r2SCAN+rVV10 predicts that Al replacing Zn (AlZn) (4-fold site) in ZnCrSF₅ in P1, No. 1 (on 1 of 4 sublattice sites) has a net μ_spin per cell of 11 Bohr magnetons and a maximum local spin moment of 2.533 Bohr magnetons.
DFT-HSE06 gives an AlIn₂NiIr₂Ti₃(010) slab in Amm2, No. 38 (12.6 Å slab) a vacuum work function of 4.34 eV.
DFT-PBEsol predicts that a CuNi₂Ti(110) slab in P4/mmm, No. 123 (6.4 Å slab) has a vacuum work function of 4.73 eV.
DFT-HSE06 predicts that Mo2RuNi in I4/mmm (remark: doubtful: it includes the strain energy of another functional's geometry) has an E_form of 0.05 eV per atom.